Simulation summary

Ge(100)-(2×1), with one H on each dimer atom, etch step (*Ge)2(*GeH)Ge(OH) + H2O(g) + NH3(g) → (*Ge)2Ge(OH)2 + *GeH2 + NH3(g) (H2O breaking the Ge-Ge dimer bond, with NH3 as the proton's relay), 1.28 nm² cell | r²SCAN+rVV10 (remark: other bonds change too) | Δμ⊥ per cell (outward positive, post-step minus pre-step surface, any gas product gone) 0.09 e Å
amorphous SiO2 with 4.1 F per nm², etch step (*O)2SiF2 + HF(g) + NH3(g) → (*O)SiF3 + *OH + NH3(g) (HF breaking the Si-O back bond, with NH3 as the proton's relay; once the site has reacted with 1 HF), at the Si that starts bonded to F at 1.56, F at 1.57, O at 1.60 and O at 1.60 Å, whose 1.60 Å bond breaks, 1.45 nm² cell | r²SCAN+rVV10 (remark: one patch of a glass that a learned potential made; one site of one small amorphous model; the surface is metastable, as it has a lower form) | Δμ⊥ per cell (outward positive, post-step minus pre-step surface, any gas product gone) 0.14 e Å